Calculated properties

DD-RSH-CAM run on luzonite Ga3AlAs4 (P-43m), Re on Ga's site, an ordered alloy (remark: a charge may not be stable) finished: maximum stable charge state = 2 e
RPBE//rev-vdW-DF2 run on the reaction HCOOH* → HCOO* + H* on Mo(110) precovered with 5.3 I per nm², 1.12 nm² cell (remark: the layer rearranges into a higher form than its reference, and a lower one may exist; the reactant is unbound in this method, so this means little; the top lies below the separated reactants or products) finished: activation energy from the adsorbed reactant = -0.02 eV
r2SCAN+rVV10 run on F/Au(111) (single adatom) finished: adatom–Au bond length (shortest) at the most stable site = 2.34 angstrom, had at the global-minimum site (zero at the clean surface's outermost atom) = 1.40 angstrom, Bader charge at the most stable site = -0.66 e, adatom local spin magnetic moment, magnitude, by Hirshfeld analysis at the energetically most favorable site = 0.00 μ_B, energy in the hcp hollow less that in the fcc hollow = 0.085 eV
transition-state theory on rev-vdW-DF2//r2SCAN+rVV10 run on Ru(10-10) with 6.5 Cl per nm² on its terrace, etch step *RuO2 + *Cl → RuO2Cl(g) (the Ru is an adatom, and takes Cl from the terrace), 0.92 nm² cell (remark: not checked against measurements; its electronic state is in doubt; r2SCAN+rVV10's magnetism here may be an artefact; the products lie above the transition state) finished: log10(k/s⁻¹) for barrier crossing at 25 °C = 5.2, log10(k/s⁻¹) for barrier crossing at 250 °C = 8.4, log10(k/s⁻¹) for barrier crossing at 600 °C = 10.1
DFT-PBEsol run on amorphous SiO2 with 4.1 OH/nm², band of the bend of OH bonded to Si (mixed with the Si-O stretch of OH bonded to Si; the lower in wavenumber of 2 such; 2 modes per cell) at the reacting site after the step O-H* + (O)2Hf(C5H5)(NMe2)* → (O)3Hf(C5H5)* + HNMe2 (earlier: HfCp(NMe2)3 binds at O-H and loses NMe2 as HNMe2, then the grafted group loses NMe2 as HNMe2 to another O-H), 1.5 nm² cell (remark: such values missed their lab check in r2SCAN+rVV10; one small patch, and a learned potential made the glass; the product may have lower forms) finished: mean harmonic wavenumber weighted by IR intensity = 857 cm-1
PBEsol on r2SCAN geometries run on PtAl2 (Fm-3m), Pd on Pt's site (remark: not checked against measurements) finished: Pd impurity formation energy, referenced to bulk Pd and bulk Pt = 0.77 eV
HSE06 on r2SCAN geometries run on non-crystalline In-Ga oxide of metal composition In:Ga = 2:1, In atom (neighbours O at 2.08, 2.14, 2.17, 2.17, 2.24 and 2.29 Å; nearest metal Ga at 3.23 Å; 2.13 Å from the defect) at an O vacancy (charge +2; the missing O was bonded to 3 In; nearest metals In at 1.8 Å, In at 2.1 Å, In at 2.5 Å, In at 3.3 Å and Ga at 3.3 Å) (remark: such values missed their lab check, which had only other elements; a learned potential made the glass; includes a lasting rearrangement of the glass) finished: ¹¹⁵In NQCC (C_Q) = -184 MHz, quadrupolar asymmetry parameter ηQ = 0.28
RPBE run on orthorhombic hafnium disilicide (HfSi2) (Cmcm, #63), C49 structure, axes c < a < b, in tension along [100], other stresses relaxed (remark: the same calculation in r2SCAN missed its lab check; in r2SCAN an instability sets in before the peak) finished: theoretical tensile strength, taken at the first true-stress peak = 20.9 GPa
r2SCAN+rVV10 run on a 2-atom Ru cluster on Si(111), with one CH3 on each top Si atom, unreacted with the surface (remark: this method missed its lab check; an atom lies within the surface; may include a change of the surface itself; the lowest form lies wholly beneath the top layer; the two forms lie at unlike depths, so it's no preference of shape; the flat form isn't level) finished: energy change on going from the flat-lying to the heaped or upright form = 7.06 eV
optB88-vdW//rev-vdW-DF2 run on Si2H6* dissociation to 2 SiH3* on CoSi(100) (mixed Co/Si termination) with a CH2CHCH2 coverage of 3.4 nm⁻², 1.17 nm² cell (remark: not checked against measurements; the layer rearranges into a higher form than its reference, and a lower one may exist; an adsorbed state may be short-lived; it may split as it lands) finished: ΔEr (each adsorbed species calculated separately) = 0.04 eV
rev-vdW-DF2 run on N(ads) on the Si-terminated (021) face of ZrSi2, axes c < a < b, 1.6 N atoms/nm², most stable site finished: distance from the nitrogen atom to its nearest zirconium neighbor = 2.26 angstrom
harmonic transition-state theory on optB88-vdW//rev-vdW-DF2 run on surface reaction SiH3_ads → SiH2_ads + H_ads on C54-type TiSi2(131) terminated by both Si and Ti atoms (axis convention a < b < c) (remark: the same calculation in rev-vdW-DF2 missed its lab check on barriers) finished: log10 of the forward rate constant in s⁻¹ at 200 °C = 10.0, log10 of the forward rate constant in s⁻¹ at 300 °C = 10.7, log10 of the forward rate constant in s⁻¹ at 400 °C = 11.1, log10 of the reverse rate constant in s⁻¹ at 300 °C, per site at unit coverages = 9.8
ωB97M-V/SMD//B3LYP-D4 run on second intermediate species formed when an aqueous HF2⁻ ion breaks the silicon–oxygen bond of the SiO2 model compound Si(OSiH3)(OH)2-OSiH3, 4 further explicit waters, etchant at 1 mol/L, associative path; at this point: adduct finished: Wiberg bond index of the Si–O bond to the leaving group = 0.41, IAO charge on the central Si atom = 1.91 e, intrinsic atomic orbital (IAO) charge of the departing oxygen = -0.89 e, Wiberg bond order of the new Si–F bond = 0.50
DFT-HSE06 run on ordered Hf0.5Zr0.5O2 (Pc, #7), carbon atom occupying an oxygen lattice site, on the O site with 2 Hf + 2 Zr neighbours at a mean 2.19 Å, and after taking an electron on the O site with 2 Hf + 2 Zr neighbours at a mean 2.19 Å, net spin 0 μB at charge +4 and 1 μB at charge +3, in a metastable form at charge +3 (remark: it has rearranged away from the named sites; such values missed their lab check) finished: structural relaxation energy of the q = +4 state from the atomic positions of the q = +3 state = 1.32 eV, dimensionless Huang–Rhys coupling constant S for the defect relaxing in charge state +4 from its charge +3 geometry = 51, effective harmonic phonon energy of the q = +4 potential energy curve in the +4/+3 configuration coordinate diagram = 22 meV, effective harmonic phonon energy of the q = +3 potential energy curve in the +4/+3 configuration coordinate diagram = 21 meV
optB86b-vdW on r2SCAN geometries run on ScAl (Pm-3m), La migration by the vacancy mechanism, starting from La on Al's site and a vacancy of Al, whose lowest pair has La moved to Sc's site (remark: not checked against measurements; may not be converged with the cell's size; the host rearranges differently round the pair and the lone vacancy) finished: impurity–vacancy binding energy (positive if attractive) = 1.06 eV
DFT-HSE06 run on rutile tin(IV) oxide, carbon atom occupying an oxygen lattice site, charge +3, spin 1/2, about C1 symmetry, nucleus: Sn with 6 O at 1.98 to 2.29 Å, 3.16 Å from the atom with the most spin (remark: this charge is never the stable one; a lower, rearranged state exists) finished: Voronoi spin population of the atom = 0.004 electrons, s contribution to the site's PAW-sphere spin magnetisation = 0.002 electrons, l = 1 component of the spin population in the atom's PAW sphere = 0.002 electrons, d-orbital spin population in the atom's PAW sphere = 0.002 electrons
DFT-r2SCAN run on S diffusion along the coincidence interface of Ir(111) with N-terminated WC-type TaN(0001), matched at 16:13 surface cells, rotated by 13.9°, TaN strained by 2.7% and 2.7% (remark: this method missed its lab check; an idealized interface) finished: segregation energy relative to the most stable site in bulk Ir (negative = favourable) = -2.50 eV
transition-state theory on PBE0-D3(BJ) on r2SCAN+rVV10 geometries run on amorphous Zr2Al2O7, one Ar atom (remark: not checked against measurements; a learned potential made the glass; uncertain by an order of magnitude or more; a real film may be far more permeable; in some cells a lower path may be missing, or one of the path's saddles is unconfirmed, so the barrier may be too low) finished: base-10 logarithm of the dilute-gas permeability P in mol/(m s Pa) at 25 °C, median across 5 cells = -106.3, base-10 logarithm of the dilute-gas permeability P in mol/(m s Pa) at 200 °C, median across 5 cells = -72.4, base-10 logarithm of the dilute-gas permeability P in mol/(m s Pa) at 400 °C, median across 5 cells = -55.2
optB88-vdW on rev-vdW-DF2 geometries run on adsorbate-free β-phase Ga2O3(010), ordered monolayer of the amine C8H19N (R-NH2 → RNH2*, R = octyl), 4.37 molecules per nm², 3 per cell (remark: this kind of calculation missed its lab check; such changes were mostly too negative; includes a rearrangement of the surface) finished: surface-dipole contribution to the work function change on coating (vacuum-level step, no band bending) = -2.54 eV
r2SCAN-D4//ωB97X-D3(BJ) run on the gas-phase silylation SiH2I2 + Si2Cl6 → SiH2ISiCl3 + SiCl3I (remark: not checked against measurements; a lower saddle may exist) finished: enthalpy of the singlet transition state relative to the separated reactants at 298 K = 289.4 kJ/mol
transition-state theory with Eckart tunneling on ωB97M-V//ωB97X-D3(BJ) run on the gas-phase protolysis Nb(CH3O)5 + HCl → Nb(CH3O)4Cl + CH3OH (remark: this method missed its lab check on rates; overstated, as the saddle lies below the reactants) finished: log10 of the ratio of reaction rate to collision rate at 100 °C in the high-pressure limit = -1.2, log10 of the ratio of reaction rate to collision rate at 200 °C in the high-pressure limit = -1.9, log10 of the ratio of reaction rate to collision rate at 300 °C in the high-pressure limit = -2.4, log10 of the ratio of reaction rate to collision rate at 400 °C in the high-pressure limit = -2.7
DFT-r2SCAN run on alpha-aluminium oxide, arsenic atom occupying an aluminum lattice site, net spin 0 μB at charge 0 and 1 μB at charge -1 finished: offset ΔQ of the potential energy curve minima for charge states 0 and -1 = 4.70 amu^½ Å, largest atomic displacement between the 0 and -1 charge states = 0.51 angstrom
HSE06 on r2SCAN+rVV10 geometries run on tetragonal (P42/nmc) HfO2 with Mg on 6.25% of the cation sites and compensating vacancies on 3.12% of the O sites, clamped to the polar phase's (111) plane at 0% biaxial strain, in its own lowest orientation, one quasi-random Hf30Mg2O62 cell (remark: not checked against measurements; the tetragonal cell is distorted, and is tetragonal only on average) finished: HOMO offset relative to the polar Pca2_1 film, with levels aligned at the anions = -0.10 eV, anion-aligned conduction band edge, with the polar Pca21 film's conduction band edge as zero = 0.47 eV
DFT-r2SCAN run on hexagonal AlCTa2 (P6_3/mmc, #194), chlorine trapped by the tantalum vacancy, Cl next to 3 Al and 1 Ta (remark: not checked against measurements) finished: interstitial Cl–vacancy binding energy without zero-point correction (positive = attractive) = 1.65 eV, E_bind(Cl_i–vacancy) incl. ZPE (attraction positive) = 1.66 eV